Simulation summary

formula  space group  case  theory  calculated energy band gap [eV]
ZrCoSi(010) slab  P2_1/m, No. 11  5.7-Å-thick slab  HSE06  0.0
HfV3  Fm-3m, No. 225  -  r²SCAN  0.0
Cd4AsSe2I(100) slab  I-42m, No. 121  6.2-Å-thick slab  HSE06  2.4
TiVInC(11-20) slab  P6_3mc, No. 186  7.6-Å-thick slab  HSE06  0.0